Relaxed structures from a DFT study of interstitial Au in MgZnSe2 (P-4m2)

They can include metastable forms and reference structures, such as a clean host or a free molecule. Learned potentials proposed many of the starting structures, and made any amorphous part.

A periodic cell (AuMg12Se24Zn12, charge +3), relaxed in r2SCAN+rVV10 with forces of up to 0.12 eV/Å left:
49
Lattice="-4.0806 -8.1612 -5.8158 4.0806 -8.1612 5.8158 -8.1612 4.0806 5.8158" pbc="T T T"
Se -3.923 -6.31 -4.199
Zn -6.159 -6.25 -2.892
Zn -2.013 -10.257 -2.467
Zn -1.987 -6.044 -2.502
Se -5.932 -4.132 -1.672
Se -2.002 -12.365 -1.389
Se -6.2 -8.145 -1.401
Se -1.981 -3.941 -1.407
Se -2.04 -8.134 -1.204
Mg -8.045 -4.095 -0.365
Mg -4.056 -4.075 0.053
Mg -4.192 -8.157 0.158
Mg 0.08 -8.122 0.191
Se 0.023 -10.282 1.516
Se -4.091 -10.25 1.544
Se -8.333 -5.966 1.537
Au -10.205 -4.091 1.51
Se -8.324 -2.18 1.502
Se -4.119 -2.021 1.528
Se -4.169 -6.078 1.579
Se -0.057 -6.01 1.588
Se 0.136 -1.888 1.665
Zn -6.172 -10.19 2.805
Zn -2.025 -10.193 2.846
Zn -2.117 -6.117 2.932
Zn 2.011 -6.115 2.875
Zn -6.136 -2.127 2.907
Zn -6.168 -6.012 2.962
Zn -2.16 -1.95 2.989
Se -6.158 -12.275 4.144
Se -6.217 -8.152 4.167
Se 1.903 -8.183 4.181
Se -2.009 -4.04 4.247
Se -6.216 -0.016 4.16
Se -2.107 -8.195 4.266
Se -6.166 -4.051 4.357
Mg -4.2 -8.179 5.69
Mg -0.074 -8.19 5.776
Mg -4.056 -4.053 5.776
Mg -0.028 -4.098 5.841
Mg -4.267 0.023 5.769
Mg -8.069 -8.25 5.854
Mg -8.07 0.079 5.87
Se -4.08 -6.164 7.239
Se 0.047 -6.17 7.297
Se -4.145 -2.001 7.298
Zn -2.035 -6.167 8.584
Zn -6.087 -6.132 8.639
Mg -4.213 -4.119 11.358

A periodic cell (AuMg12Se24Zn12, charge -1), relaxed in r2SCAN+rVV10:
49
Lattice="-4.0806 -8.1612 -5.8158 4.0806 -8.1612 5.8158 -8.1612 4.0806 5.8158" pbc="T T T"
Zn -6.371 -6.117 -2.721
Se -2.042 -8.124 -1.557
Se -2.038 -4.09 -1.588
Se -2.016 -12.239 -1.513
Se -6.217 -4.018 -1.455
Se -6.161 -8.202 -1.431
Mg -4.078 -4.042 -0.071
Mg -4.047 -12.25 0.038
Mg -4.063 -8.159 0.011
Mg -0.024 -4.067 -0.015
Mg -8.32 -3.927 -0.007
Mg -8.15 -8.146 0.139
Se -0.023 -10.213 1.496
Se -4.019 -6.059 1.455
Se 0.002 -6.117 1.519
Se -8.189 -5.994 1.476
Se -3.959 -2.05 1.524
Se 0.044 -2.013 1.514
Se -4.119 -10.2 1.555
Se -0.318 -14.27 1.717
Se -7.843 -2.019 1.718
Zn -6.102 -5.872 2.738
Zn -10.186 -2.031 2.732
Zn -2.056 -10.207 2.882
Zn -10.17 -6.11 2.925
Zn -2.03 -6.127 2.915
Zn 2.036 -6.127 2.92
Zn -1.953 -2.034 2.922
Zn -6.133 -10.22 3.08
Zn -5.863 -2.036 3.07
Se -6.168 -12.55 4.09
Se -6.146 -7.87 4.068
Se -2.06 -8.175 4.282
Se 2.07 -8.183 4.278
Se -1.996 -4.087 4.305
Se -6.036 -4.067 4.374
Se -6.066 -0.018 4.394
Mg -4.183 -8.315 5.737
Mg -8.097 -12.159 5.822
Au -6.167 -10.191 5.819
Mg -8.087 -8.225 5.813
Mg 0.015 -8.206 5.773
Mg -8.159 -4.078 5.788
Mg -4.002 -4.114 5.883
Se -4.156 -6.252 7.236
Se -0.058 -6.189 7.296
Se -4.063 -2.068 7.406
Zn -2.135 -6.378 8.568
Zn -6.128 -6.125 8.684

A periodic cell (AuMg12Se24Zn12, charge -3), relaxed in r2SCAN+rVV10 with forces of up to 0.11 eV/Å left:
49
Lattice="-4.0806 -8.1612 -5.8158 4.0806 -8.1612 5.8158 -8.1612 4.0806 5.8158" pbc="T T T"
Zn -6.571 -6.117 -2.837
Se -2.024 -4.15 -1.635
Se -2.034 -12.225 -1.539
Se -2.041 -8.109 -1.543
Se -6.225 -4.051 -1.507
Se -6.154 -8.159 -1.43
Mg -4.064 -4.069 -0.131
Mg -4.049 -8.157 0.029
Mg -0.032 -4.039 -0.036
Mg -8.32 -3.882 -0.031
Mg -4.019 -12.29 0.078
Mg -8.097 -8.154 0.216
Se -0.629 -14.242 1.548
Se -0.068 -10.206 1.478
Se 0 -6.095 1.512
Se -4.047 -6.035 1.467
Se -8.145 -5.948 1.477
Se -3.748 -2.08 1.472
Se 0.09 -2.009 1.54
Se -4.159 -10.209 1.552
Se -7.497 -1.962 1.552
Zn -10.122 -2.11 2.529
Zn -6.113 -5.725 2.829
Zn -2.096 -10.218 2.856
Zn 1.962 -10.238 2.874
Zn -10.119 -6.078 2.925
Zn -2.036 -6.097 2.89
Zn -5.647 -2 2.988
Zn -1.845 -2.021 2.992
Zn -6.024 -10.255 3.334
Se -6.189 -7.671 4.121
Se -6.245 -12.774 4.21
Se -2.079 -8.159 4.221
Se 2.021 -8.195 4.258
Se -1.985 -4.087 4.341
Se -5.977 -3.92 4.423
Se -6.014 -0.128 4.474
Mg -4.22 -8.335 5.68
Mg -8.136 -12.142 5.843
Mg -8.088 -8.236 5.788
Mg -0.037 -8.227 5.765
Mg -8.148 -4.062 5.771
Au -6.127 -10.225 5.86
Mg -3.975 -4.088 5.97
Se -4.241 -6.274 7.234
Se -0.318 -6.241 7.29
Se -3.971 -2.062 7.511
Zn -2.326 -6.528 8.674
Zn -6.103 -2.048 8.725

A periodic cell (AuMg12Se24Zn12, charge -2, net moment 1 μB), relaxed in r2SCAN+rVV10:
49
Lattice="-4.0806 -8.1612 -5.8158 4.0806 -8.1612 5.8158 -8.1612 4.0806 5.8158" pbc="T T T"
Zn -6.471 -6.119 -2.778
Se -2.046 -8.103 -1.572
Se -2.031 -4.13 -1.628
Se -2.032 -12.231 -1.519
Se -6.22 -4.037 -1.474
Se -6.156 -8.181 -1.426
Mg -4.063 -4.056 -0.106
Mg -4.051 -8.16 0.018
Mg -0.033 -4.065 -0.031
Mg -8.319 -3.907 -0.008
Mg -4.045 -12.254 0.063
Mg -8.124 -8.15 0.178
Se -0.053 -10.206 1.48
Se -0.004 -6.11 1.519
Se -8.16 -5.976 1.485
Se -4.028 -6.047 1.458
Se -3.843 -2.064 1.493
Se 0.071 -2.017 1.516
Se -0.474 -14.265 1.64
Se -4.15 -10.197 1.571
Se -7.67 -1.999 1.652
Zn -10.16 -2.058 2.593
Zn -6.096 -5.8 2.789
Zn -2.076 -10.217 2.873
Zn 1.992 -10.225 2.864
Zn -10.145 -6.096 2.925
Zn -2.036 -6.114 2.91
Zn 2.044 -6.123 2.915
Zn -1.891 -2.019 2.95
Zn -5.745 -2.021 3.024
Zn -6.108 -10.231 3.227
Se -6.191 -12.667 4.146
Se -6.16 -7.768 4.105
Se -2.069 -8.17 4.259
Se 2.048 -8.191 4.261
Se -1.994 -4.081 4.319
Se -6.008 -3.991 4.402
Se -6.04 -0.08 4.436
Mg -4.196 -8.324 5.726
Mg -8.116 -12.156 5.825
Au -6.16 -10.205 5.838
Mg -8.093 -8.232 5.804
Mg -0.001 -8.212 5.765
Mg -8.164 -4.066 5.77
Mg -3.99 -4.098 5.926
Se -4.195 -6.258 7.24
Se -0.183 -6.21 7.287
Se -4.019 -2.062 7.462
Zn -2.216 -6.462 8.617

A periodic cell (AuMg12Se24Zn12, net moment 1 μB), relaxed in r2SCAN+rVV10:
49
Lattice="-4.0806 -8.1612 -5.8158 4.0806 -8.1612 5.8158 -8.1612 4.0806 5.8158" pbc="T T T"
Zn -2.034 -10.202 -2.9
Zn -6.331 -6.121 -2.759
Se -2.036 -4.084 -1.562
Se -2.033 -12.242 -1.522
Se -6.142 -8.19 -1.473
Se -2.041 -8.148 -1.547
Se -6.17 -4.039 -1.489
Mg -4.068 -12.234 0.011
Mg -4.069 -8.16 0.002
Mg -0.006 -8.158 -0.009
Mg -4.073 -4.064 -0.043
Mg -0.018 -4.081 -0.002
Mg -8.228 -4.011 0
Mg -8.144 -8.157 0.082
Se -4.098 -10.197 1.541
Se -0.012 -10.203 1.515
Se -8.181 -6.056 1.503
Se -4.034 -6.088 1.48
Se 0.001 -6.121 1.525
Se -4.005 -2.046 1.517
Se 0.023 -2.031 1.517
Se -0.215 -14.277 1.659
Se -7.945 -2.025 1.667
Zn -6.1 -5.928 2.765
Zn -10.195 -2.037 2.845
Zn -2.048 -10.195 2.891
Zn 2.03 -10.199 2.897
Zn -2.028 -6.123 2.916
Zn 2.035 -6.122 2.913
Zn -1.99 -2.038 2.91
Zn -6.127 -10.212 2.968
Zn -5.902 -2.038 3.049
Se -6.141 -7.972 4.143
Se -6.145 -12.443 4.153
Se -2.049 -8.167 4.284
Se 2.055 -8.168 4.279
Se -6.074 -4.078 4.347
Se -2.018 -4.081 4.292
Se -6.087 -0.006 4.36
Mg -8.149 -12.217 5.819
Au -6.141 -10.198 5.83
Mg -8.147 -8.178 5.818
Mg -4.117 -8.225 5.772
Mg 0.011 -8.189 5.783
Mg -4.027 -4.098 5.853
Se -4.133 -6.189 7.288
Se -0.035 -6.155 7.3
Se -4.075 -2.058 7.377
Zn -2.091 -6.323 8.593

A periodic cell (AuMg12Se24Zn12, charge +2, net moment 1 μB), relaxed in r2SCAN+rVV10 with forces of up to 0.12 eV/Å left:
49
Lattice="-4.0806 -8.1612 -5.8158 4.0806 -8.1612 5.8158 -8.1612 4.0806 5.8158" pbc="T T T"
Zn -6.137 -6.221 -2.91
Zn -2.056 -10.258 -2.602
Zn -1.998 -6.045 -2.632
Se -5.976 -4.118 -1.644
Se -6.175 -8.158 -1.451
Se -2.032 -12.329 -1.426
Se -2.008 -3.983 -1.444
Se -2.053 -8.142 -1.282
Mg -8.039 -4.079 -0.261
Mg -4.071 -4.076 0.044
Mg -4.182 -8.159 0.122
Mg 0.06 -8.137 0.133
Se 0.004 -10.258 1.515
Se -4.102 -10.239 1.547
Se -8.269 -6.018 1.536
Au -10.198 -4.086 1.506
Se -8.226 -2.11 1.508
Se -4.102 -2.026 1.528
Se 0.093 -14.41 1.563
Se -4.147 -6.091 1.565
Se -0.052 -6.053 1.568
Se 0.036 -1.961 1.609
Zn -6.162 -10.193 2.86
Zn -2.041 -10.189 2.865
Zn -2.101 -6.117 2.934
Zn 2.013 -6.108 2.872
Zn -6.157 -6.042 2.95
Zn -6.121 -2.088 2.91
Zn -2.113 -1.998 2.959
Se -6.154 -12.267 4.216
Se 1.911 -8.171 4.199
Se -6.182 -8.15 4.218
Se -6.181 -0.011 4.225
Se -2.095 -8.184 4.276
Se -6.154 -4.055 4.337
Se -2.041 -4.062 4.278
Mg 3.931 -8.208 5.614
Mg -4.159 -8.171 5.745
Mg -8.105 -8.216 5.836
Mg -0.068 -8.178 5.796
Mg -4.077 -4.066 5.803
Mg -0.041 -4.095 5.841
Mg -4.198 0.02 5.792
Mg -8.108 0.04 5.855
Se 0.025 -6.153 7.32
Se -4.082 -6.148 7.287
Se -4.122 -2.012 7.319
Zn -2.039 -6.16 8.646
Zn -6.109 -6.129 8.658

A periodic cell (AuMg12Se24Zn12, charge +2, net moment 1 μB), relaxed in r2SCAN+rVV10 with forces of up to 0.10 eV/Å left:
49
Lattice="-4.0806 -8.1612 -5.8158 4.0806 -8.1612 5.8158 -8.1612 4.0806 5.8158" pbc="T T T"
Zn -2.05 -10.206 -2.895
Zn -6.3 -6.131 -2.777
Zn -2.04 -6.123 -2.815
Se -2.06 -12.247 -1.536
Se -6.119 -8.186 -1.523
Se -2.044 -8.179 -1.523
Se -6.108 -4.065 -1.526
Se -2.032 -4.067 -1.527
Mg -0.057 -12.199 -0.008
Mg -8.128 -8.17 0.017
Mg -4.083 -8.16 -0.003
Mg -0.031 -8.155 0.028
Mg -8.117 -4.106 -0.009
Mg -4.065 -4.092 -0.009
Mg -0.02 -4.092 0.018
Mg -0.061 -0.052 -0.014
Se -4.069 -10.195 1.524
Se -0.005 -10.202 1.533
Se -8.17 -6.125 1.542
Se -4.045 -6.124 1.525
Se -0.002 -6.12 1.535
Se -4.037 -2.043 1.508
Se 0.016 -2.048 1.531
Se -0.077 -14.296 1.6
Se -8.075 -2.028 1.62
Zn -6.125 -10.204 2.792
Zn -6.093 -5.928 2.766
Zn -2.042 -10.191 2.899
Zn 2.011 -10.201 2.919
Zn -2.015 -6.114 2.928
Zn 2.02 -6.119 2.91
Zn -2.013 -2.057 2.904
Zn -5.908 -2.03 3.017
Se -6.13 -12.312 4.223
Se -6.123 -8.098 4.22
Se -2.027 -8.166 4.277
Se 2.027 -8.157 4.268
Se -6.127 -4.071 4.329
Se -2.045 -4.077 4.283
Se -6.11 0.005 4.336
Au -6.116 -10.201 5.823
Mg 0.005 -8.166 5.796
Mg -4.026 -8.118 5.793
Mg -4.049 -4.077 5.821
Mg -0.015 -4.057 5.8
Se -4.12 -6.116 7.346
Se -0.016 -6.113 7.318
Se -4.109 -2.045 7.351
Zn -2.06 -6.309 8.585

A periodic cell (AuMg12Se24Zn12, charge +2, net moment 1 μB), relaxed in r2SCAN+rVV10 with forces of up to 0.15 eV/Å left:
49
Lattice="-4.0806 -8.1612 -5.8158 4.0806 -8.1612 5.8158 -8.1612 4.0806 5.8158" pbc="T T T"
Zn -6.084 -6.136 -2.831
Se -6.134 -8.188 -1.564
Se -6.132 -4.079 -1.561
Se -2.043 -12.286 -1.547
Se -2.038 -8.246 -1.494
Se -2.039 -4.159 -1.489
Mg -4.11 -8.164 -0.012
Mg -12.133 -4.161 0.004
Mg -8.153 -4.137 -0.004
Mg -4.115 -4.114 -0.003
Mg 0.01 -4.125 0.043
Se -4.093 -10.213 1.49
Se -0.017 -10.23 1.526
Se -8.145 -6.156 1.519
Se -0.013 -6.171 1.527
Se -4.091 -6.142 1.507
Se -8.12 -2.075 1.489
Se -4.086 -2.066 1.505
Se 0.013 -2.078 1.535
Se 0.158 -14.271 1.558
Zn -6.122 -10.199 2.87
Zn -2.078 -10.213 2.869
Zn -10.172 -6.138 2.871
Zn -6.109 -6.144 2.899
Zn -2.061 -6.128 2.877
Zn -6.099 -2.097 2.894
Zn -2.046 -2.064 2.878
Zn -9.963 -2.14 3.048
Se -2.082 -8.177 4.237
Se 2.071 -8.211 4.221
Se -2.068 -4.098 4.247
Se -6.087 -12.248 4.254
Se -6.112 -8.185 4.259
Se -6.125 -4.116 4.273
Se -6.138 -0.08 4.309
Mg -8.131 -8.163 5.776
Mg -4.091 -8.192 5.793
Mg -0.098 -8.247 5.773
Mg -8.133 -4.112 5.812
Mg -4.088 -4.083 5.787
Mg -0.05 -4.057 5.767
Mg -4.076 -0.014 5.805
Au 2 -6.474 6.135
Se -4.104 -6.14 7.313
Se -4.065 -2.062 7.311
Se -0.174 -6.079 7.368
Zn -6.136 -6.377 8.608
Zn -6.107 -2.061 8.629
Zn -2.268 -6.188 8.902

A periodic cell (AuMg12Se24Zn12, charge +1), relaxed in r2SCAN+rVV10:
49
Lattice="-4.0806 -8.1612 -5.8158 4.0806 -8.1612 5.8158 -8.1612 4.0806 5.8158" pbc="T T T"
Zn -6.254 -6.169 -2.951
Zn -2.659 -5.654 -2.874
Se -2.063 -12.368 -1.568
Se -6.101 -8.181 -1.568
Se -6.065 -4.143 -1.619
Se -2.073 -3.943 -1.422
Se -2.067 -8.524 -1.346
Mg -8.096 -4.16 -0.117
Mg -4.179 -8.134 0.061
Mg -4.159 -4.033 0.056
Se -7.663 -2.011 1.2
Se -0.205 -14.311 1.373
Se 0.014 -10.285 1.533
Se -4.073 -10.218 1.499
Se 0.031 -6.194 1.49
Se -8.108 -6.148 1.495
Se -4.045 -6.095 1.521
Se 0.08 -2.111 1.484
Se -3.907 -2.005 1.526
Zn -10.157 -6.327 2.846
Au -8.968 -3.167 2.847
Zn -6.103 -10.226 2.87
Zn -2.047 -10.224 2.879
Zn 2.025 -10.146 2.886
Zn -6.075 -6.143 2.887
Zn -1.983 -6.144 2.878
Zn -1.905 -2.082 2.908
Zn -5.874 -2.02 2.931
Se -2.016 -8.179 4.235
Se -6.093 -12.252 4.259
Se -6.13 -8.184 4.252
Se 2.065 -8.175 4.289
Se -6.079 -4.097 4.264
Se -2.015 -4.116 4.26
Se -6.101 -0.008 4.273
Mg -8.191 -8.144 5.722
Mg -4.082 -8.046 5.706
Mg 0.005 -8.167 5.78
Mg -4.035 -4.1 5.803
Mg 0.001 -4.096 5.793
Mg -8.111 -0.093 5.805
Mg -4.051 -0.033 5.78
Mg -8.113 3.981 5.769
Mg -8.087 -4.175 5.854
Se -4.108 -6.127 7.343
Se -0.081 -6.137 7.299
Se -4.053 -2.061 7.308
Zn -2.07 -6.134 8.706
Zn -6.084 -2.126 8.671

A periodic cell (AuMg12Se24Zn12, charge +1), relaxed in r2SCAN+rVV10 with forces of up to 0.10 eV/Å left:
49
Lattice="-4.0806 -8.1612 -5.8158 4.0806 -8.1612 5.8158 -8.1612 4.0806 5.8158" pbc="T T T"
Zn -6.112 -5.985 -3.077
Zn -2.069 -10.161 -2.81
Se -2.038 -4.073 -1.567
Se -6.161 -4.027 -1.594
Se -2.039 -12.234 -1.518
Se -2.075 -8.104 -1.5
Se -6.133 -7.547 -1.161
Mg -4.12 -4.115 -0.126
Mg -4.018 -12.22 0.048
Mg -8.156 -4.063 0
Mg -8.264 -8.046 0.139
Mg -4.001 -8.037 0.132
Se -4.164 -2.059 1.387
Se 0.083 -2.076 1.426
Se 0.026 -14.291 1.478
Se -4.061 -10.156 1.542
Se 0.01 -10.184 1.501
Se 0.062 -6.097 1.471
Se -8.146 -2.016 1.51
Se -8.219 -6.014 1.635
Se -4.05 -5.988 1.603
Zn -2.057 -2.484 2.345
Zn -1.965 -6.279 2.744
Zn -6.098 -10.181 2.932
Zn -1.995 -10.151 2.902
Zn -6.135 -6.099 2.931
Zn -6.127 -2.052 2.903
Zn -10.187 -2.028 2.877
Se 2.056 -8.162 4.25
Se -6.046 -0.004 4.239
Se -6.097 -12.234 4.273
Se -6.104 -8.138 4.285
Se -2.03 -8.13 4.285
Se -2.023 -4.232 4.349
Se -6.105 -4.053 4.294
Au -1.981 -1.783 4.726
Mg -8.112 -0.027 5.688
Mg -8.141 -8.147 5.801
Mg -4.076 -8.133 5.813
Mg 0.034 -8.127 5.755
Mg -8.155 -4.079 5.783
Mg -4.12 -4.065 5.861
Se -4.064 -6.111 7.347
Se -0.013 -6.13 7.311
Se -4.064 -2.007 7.365
Zn -6.114 -6.117 8.685
Zn -2.033 -6.105 8.722
Zn -6.107 -2.029 8.739
Mg -4.071 -4.072 11.573

A periodic cell (AuMg12Se24Zn12, charge +2, net moment 1 μB), relaxed in r2SCAN+rVV10 with forces of up to 0.13 eV/Å left:
49
Lattice="-4.0806 -8.1612 -5.8158 4.0806 -8.1612 5.8158 -8.1612 4.0806 5.8158" pbc="T T T"
Zn -6.161 -6.105 -2.971
Zn -2.17 -10.235 -2.933
Zn -2.186 -6.111 -2.913
Se -2.032 -12.259 -1.591
Se -2.02 -8.177 -1.586
Se -6.067 -8.141 -1.598
Se -6.15 -4.088 -1.571
Se -2.099 -4.094 -1.554
Mg -8.261 -4.102 -0.225
Mg -4.038 -12.248 -0.045
Mg -0.043 -12.249 -0.027
Mg -4.058 -8.181 -0.043
Mg -4.141 -4.082 -0.027
Mg -0.078 -4.092 -0.026
Mg -0.086 -8.179 0.079
Se -8.27 -6.166 1.449
Se -0.057 -14.293 1.467
Se -4.09 -10.21 1.477
Se -0.03 -10.247 1.507
Se -4.039 -6.136 1.485
Se -0.009 -6.104 1.497
Se -8.285 -2.037 1.453
Se -4.061 -2.029 1.484
Se -0.045 -2.041 1.457
Au -7.19 -4.099 2.506
Zn -6.113 -10.23 2.825
Zn -6.026 -1.79 2.818
Zn -2.069 -10.227 2.863
Zn 1.978 -10.218 2.894
Zn -5.985 -6.381 2.853
Zn -2.012 -6.127 2.894
Zn 2.012 -6.142 2.869
Zn -2.029 -2.025 2.881
Se -6.227 -12.261 4.18
Se -1.997 -8.183 4.221
Se 2.024 -8.171 4.222
Se -1.982 -4.076 4.232
Se -6.127 -8.25 4.303
Se -6.152 0.048 4.309
Se -6 -4.135 4.617
Mg -4.006 -8.113 5.685
Mg -4.01 -0.079 5.666
Mg 4.027 -8.164 5.767
Mg 0.018 -8.145 5.766
Mg -3.783 -4.102 5.958
Se -4.121 -6.202 7.338
Se -0.029 -6.122 7.296
Se -4.093 -1.993 7.319
Zn -2.051 -6.141 8.644

A periodic cell (AuMg12Se24Zn12, charge +1), relaxed in r2SCAN+rVV10 with forces of up to 0.19 eV/Å left:
49
Lattice="-4.0806 -8.1612 -5.8158 4.0806 -8.1612 5.8158 -8.1612 4.0806 5.8158" pbc="T T T"
Zn -6.115 -6.126 -2.913
Se -6.129 -8.185 -1.572
Se -2.02 -8.191 -1.552
Se -6.134 -4.074 -1.566
Se -2.023 -4.087 -1.558
Se -2.045 -12.21 -1.482
Mg -4.096 -8.228 -0.077
Mg -4.095 -4.038 -0.077
Mg -4.083 -12.225 0.027
Mg -12.224 -4.093 0.019
Mg -8.149 -4.091 -0.018
Mg -0.013 -12.249 0.056
Au -1.818 -6.172 1.009
Se 0.58 -6.121 1.176
Se -4.272 -6.136 1.426
Se 0.005 -14.301 1.539
Se -4.096 -10.179 1.527
Se 0.001 -10.179 1.536
Se -8.183 -6.152 1.492
Se -8.157 -2.088 1.545
Se -4.08 -2.058 1.485
Se -0.005 -2.073 1.515
Zn -2.059 -2.033 2.845
Zn -6.102 -10.228 2.934
Zn -2.061 -10.22 2.856
Zn -10.215 -6.165 2.867
Zn -10.196 -2.061 2.891
Zn -6.101 -2.045 2.875
Zn -6.319 -6.199 3.03
Zn 2.153 -6.119 3.085
Zn -2.487 -6.114 3.404
Se -6.036 -4.128 4.204
Se -6.039 0.027 4.18
Se -6.117 -12.26 4.296
Se -6.13 -8.203 4.342
Se 2.038 -8.186 4.332
Se -2.086 -8.235 4.363
Se -2.08 -3.996 4.365
Mg -8.071 -4.179 5.703
Mg -8.064 0.089 5.678
Mg -0.002 -8.143 5.844
Mg -4.071 -0.037 5.789
Mg -4.118 -8.19 5.904
Mg -4.128 -4.035 5.894
Se -4.082 -6.107 7.346
Se 0.025 -6.099 7.322
Se -4.049 -2.009 7.401
Zn -6.117 -6.098 8.708
Zn -2.008 -6.09 8.678

A periodic cell (AuMg12Se24Zn12, charge +1), relaxed in r2SCAN+rVV10:
49
Lattice="-4.0806 -8.1612 -5.8158 4.0806 -8.1612 5.8158 -8.1612 4.0806 5.8158" pbc="T T T"
Zn -2.147 -10.22 -2.883
Zn -6.135 -6.204 -2.932
Zn -2.104 -6.185 -2.872
Se -6.21 -8.198 -1.552
Se -2.046 -12.26 -1.511
Se -2.115 -8.202 -1.482
Se -6.15 -4.251 -1.495
Se -2.034 -4.108 -1.544
Mg -4.192 -8.233 -0.057
Mg -4.066 -4.001 -0.083
Mg -0.013 -12.274 0.025
Mg -0.08 -8.217 0.023
Mg -8.197 -4.141 0.013
Mg -4.025 -12.216 0.058
Se -4.456 -6.101 1.331
Se 0.192 -6.085 1.426
Se -0.022 -14.324 1.526
Se -8.321 -6.174 1.531
Se -4.129 -2.076 1.541
Se -0.067 -2.059 1.518
Se -4.079 -10.196 1.589
Se -0.016 -10.239 1.556
Se -8.241 -2.152 1.589
Zn -2.015 -10.442 2.936
Zn -6.143 -10.259 2.936
Au -3.153 -7.398 2.896
Zn -6.35 -6.13 2.944
Zn -1.552 -5.563 2.876
Zn -6.185 -2.087 2.913
Zn -2.096 -1.993 2.863
Se -6.111 -0.025 4.235
Se -6.13 -12.292 4.281
Se -6.152 -8.194 4.293
Se 2.058 -8.181 4.263
Se -6.193 -4.115 4.312
Se -2.033 -3.908 4.416
Se -2.003 -8.627 4.617
Mg -8.128 0.055 5.733
Mg -4.163 -4.148 5.827
Mg -4.132 -0.038 5.822
Mg -8.155 4.058 5.805
Mg -4.175 -8.272 5.924
Mg 0.138 -8.157 5.896
Se -4.088 -6.171 7.332
Se -0.01 -6.108 7.333
Se -4.044 -2.087 7.322
Zn -6.116 -6.148 8.712
Zn -2.046 -6.149 8.701
Zn -6.003 -2.04 8.756

A periodic cell (AuMg12Se24Zn12, net moment 1 μB), relaxed in r2SCAN+rVV10:
49
Lattice="-4.0806 -8.1612 -5.8158 4.0806 -8.1612 5.8158 -8.1612 4.0806 5.8158" pbc="T T T"
Mg -4.093 -8.139 -5.794
Zn -2.034 -10.187 -2.887
Zn -6.07 -6.098 -2.887
Zn -2.028 -6.099 -2.872
Se -2.005 -12.237 -1.526
Se -6.093 -8.137 -1.502
Se -2.014 -8.146 -1.506
Se -6.133 -4.084 -1.464
Se -2.041 -4.055 -1.508
Mg -8.109 -8.158 0.048
Mg -4.054 -8.137 0.022
Mg -4.074 -4.063 0.031
Mg 0.001 -4.057 0.018
Mg -8.144 -4.055 0.081
Se 0.029 -14.253 1.542
Se -4.082 -10.224 1.486
Se -0.003 -6.107 1.533
Se -8.189 -1.958 1.51
Se -4.023 -1.981 1.496
Se 0.007 -2.019 1.548
Se -8.147 -6.114 1.57
Se -4.096 -6.106 1.558
Se -0.154 -10.179 1.663
Zn -6.148 -10.413 2.76
Zn -6.103 -1.787 2.755
Zn -2.044 -6.106 2.903
Zn -2.021 -2.017 2.944
Zn -6.123 -6.115 2.977
Zn -2.203 -10.18 3.051
Se -6.141 -8.386 4.147
Se -6.131 -3.827 4.132
Se -2.081 -8.105 4.342
Se 2.05 -8.141 4.281
Se -2.039 -4.076 4.296
Se -6.092 -12.236 4.367
Se -6.077 0.037 4.36
Au -6.13 -6.087 5.71
Mg -8.124 -8.131 5.827
Mg -4.158 -8.086 5.812
Mg 0.012 -8.116 5.794
Mg -8.116 -4.064 5.819
Mg -4.119 -4.125 5.772
Mg 0.028 -4.097 5.787
Se -4.123 -2.094 7.292
Se 0.067 -6.102 7.356
Se -3.912 -6.097 7.484
Zn -6.114 -6.106 8.713
Zn -6.12 -2.028 8.721
Zn -1.859 -6.097 8.858

A periodic cell (AuMg12Se24Zn12, charge +1), relaxed in r2SCAN+rVV10 with forces of up to 0.10 eV/Å left:
49
Lattice="-4.0806 -8.1612 -5.8158 4.0806 -8.1612 5.8158 -8.1612 4.0806 5.8158" pbc="T T T"
Zn -2.043 -10.203 -2.89
Zn -2.038 -6.12 -2.888
Zn -6.296 -6.131 -2.781
Se -2.054 -12.244 -1.53
Se -6.121 -8.189 -1.509
Se -2.041 -8.159 -1.535
Se -6.12 -4.059 -1.522
Se -2.036 -4.077 -1.544
Mg -4.083 -12.222 -0.005
Mg -0.043 -12.21 -0.001
Mg -8.137 -8.17 0.038
Mg -4.07 -8.159 0
Mg -0.02 -8.149 0.004
Mg -8.142 -4.099 0.003
Mg -4.065 -4.09 -0.019
Mg -0.023 -4.087 0.007
Mg -0.043 -0.03 -0.001
Se -4.084 -10.196 1.524
Se -0.009 -10.19 1.518
Se -8.167 -6.118 1.532
Se -4.047 -6.116 1.514
Se -0.002 -6.119 1.522
Se -4.036 -2.045 1.502
Se 0.02 -2.048 1.521
Se -0.107 -14.281 1.582
Se -8.047 -2.033 1.587
Zn -6.097 -5.961 2.799
Zn -6.127 -10.206 2.874
Zn -2.046 -10.187 2.886
Zn 2.014 -10.197 2.91
Zn -2.017 -6.111 2.919
Zn 2.025 -6.119 2.907
Zn -2.008 -2.053 2.895
Zn -5.928 -2.044 3.023
Se -6.128 -12.328 4.231
Se -6.133 -8.084 4.229
Se -2.034 -8.16 4.279
Se 2.034 -8.16 4.276
Se -6.107 -4.077 4.336
Se -2.035 -4.075 4.29
Se -6.108 -0.008 4.339
Au -6.126 -10.202 5.843
Mg 0.004 -8.172 5.792
Mg -4.053 -8.14 5.797
Mg -4.043 -4.078 5.833
Se -4.114 -6.126 7.334
Se -0.021 -6.126 7.313
Se -4.094 -2.048 7.355
Zn -2.064 -6.287 8.62
